First-principles data

- BN (F4̄3m), interstitial H complexed with a substitutional C impurity at the B site, charge +1, spin 1/2, about C3v symmetry, nucleus: B with 4 N at 1.53 to 1.57 Å, 2.3 Å from the atom with the most spin, mean of 3 alike: HSE (remark: in a test radical the isotropic part was over 25% off the all-electron value) smallest-magnitude principal value of the ¹¹B hyperfine tensor 15.9 MHz, middle ¹¹B hyperfine tensor eigenvalue (ordered by magnitude) 17.1 MHz, largest-magnitude principal value of the ¹¹B hyperfine tensor 23.2 MHz, core-polarization contribution to the ¹¹B isotropic hyperfine coupling constant -1.27 MHz